Simulation summary

| crystal | symmetry | case | theory | remark | result |
|---|---|---|---|---|---|
| Mg$_{4}$YSe$_{5}$ | #139 | lattice fixed to that of Mg$_{4}$ScSe$_{5}$ | r2SCAN | - | calculated band gap 0.00 eV |
| BaCoSn$_{3}$ | #107 | - | HSE06 | - | calculated band gap 0.00 eV |
| Ir6CoSi7 | P4/mmm | - | MACE-MPA-0 (machine-learned potential) | - | lowest optical phonon at the zone centre (negative if imaginary) -59.90 cm⁻¹ |
| WCo$_{4}$NiSi$_{9}$ | #160 | -1.2% uniaxial deformation along [1$\bar{1}$00] | r2SCAN | - | volume 12.9 Å³/atom |
| LaTeO | #64 | - | PBEsol | - | formation energy -2.44 eV/atom |
| zinc blende CoN | - | - | rMS-RPBEl | - | density of states within about 0.2 eV of the Fermi level 0.747 states/eV per atom; mean Fermi velocity 4.779 10⁵ m/s |
| Ti3VWN5 | R3m | - | MACE-MPA-0 (machine-learned potential) | - | volume 9.5 Å³/atom |
| Co$_{3}$AgSn$_{3}$ | #8 | - | PET-OMat-S (machine-learned potential) | - | shear modulus (Hill average) 32.59 GPa; Young's modulus (Hill average) 87.95 GPa; Poisson's ratio (Hill average) 0.349; longitudinal speed of sound in a polycrystal 4.018 km/s; transverse speed of sound in a polycrystal 1.934 km/s; elastic Debye temperature 249.6 K |
| Be$_{2}$CuGaTe$_{4}$ | #121 | - | r2SCAN | - | elastic Debye temperature 281.5 K |
| Sr$_{3}$Al$_{3}$Si$_{2}$SbO$_{14}$ | #150 | - | HSE06 | - | calculated smallest direct gap 6.070 eV |
| CdZn$_{2}$STe$_{2}$ | #21 | under biaxial strain of -1% in the (001) plane | HSE06 | - | lattice constant a 4.211 Å; lattice constant b 7.153 Å; lattice constant c 9.793 Å; density 5.973 g/cm³; mean distance to the nearest neighbour 2.598 Å; shortest distance from Zn to its first shell of neighbours 2.479 Å |
| BaLu$_{2}$PdO$_{5}$ | #127 | - | PBEsol | - | calculated band gap 1.94 eV |
| ordered SnS$_{0.5}$Se$_{1.5}$ | #156 | - | r²SCAN+rVV10 | - | formation energy -0.19 eV/atom |
| V2CrRuN4 | P3m1 | -2.4% uniaxial strain along [1-100] | r²SCAN-L | - | density of states within about 0.2 eV of the Fermi level 0.619 states/eV per atom |
| Ga$_{2}$AlN$_{2}$P | #44 | - | HSE06 | - | calculated band gap 0.74 eV |
| SnHg2Be3Se6 | C2 | - | PBEsol | - | mean electron effective mass 0.39 m_e |
| Rb$_{2}$MoOCl$_{5}$ | #107 | under biaxial strain of -1% in the (110) plane | DD-r²SCANH | - | calculated band gap 4.58 eV |
| Co2Pt3Cu2 | R3m | - | EAM (force field) | without LO-TO splitting | highest zone-center phonon frequency 268 cm-1 |
| Nb$_{3}$CoNi$_{2}$Si$_{3}$ | #156 | (0001) plane strained biaxially by +1%, remaining dimensions unchanged | PET-OMat-S (machine-learned potential) | - | energy relative to the unstrained cell 3.096 meV/atom; mean in-plane stress, positive in tension 3.151 GPa |
| V$_{6}$Cr$_{5}$Zn | #71 | - | HSE06 | - | calculated band gap 0.00 eV |
| Cu$_{4}$Se$_{3}$ | #141 | - | MACE-MPA-0 (machine-learned potential) | - | shear modulus (Hill average) 5.41 GPa; Young's modulus (Hill average) 15.65 GPa; elastic constant C11 57.83 GPa; elastic constant C12 28.71 GPa; elastic constant C13 58.04 GPa; elastic constant C33 116.8 GPa |
| AgCo$_{4}$ | #87 | lattice fixed to that of IrCo$_{4}$ | PBEsol | - | density of states within about 0.2 eV of the Fermi level 0.913 states/eV per atom; spin polarisation near the Fermi level -66.80 %; largest spin moment on one atom 1.590 μB; magnetocrystalline anisotropy (positive for an easy axis) 0.036 meV/atom; magnetocrystalline anisotropy per volume (positive for an easy axis) 0.518 MJ/m³; orbital moment of the most magnetic element 0.073 μB |
| C$_{2}$Cl$_{2}$FNS | #19 | (001) plane strained biaxially by +3.6%, remaining dimensions unchanged | LDA | - | calculated smallest direct gap 3.695 eV |
| YGaCl$_{6}$ | #148 | lattice fixed to that of BiGaCl$_{6}$ | LMBJ | - | mean electron effective mass 0.86 m_e |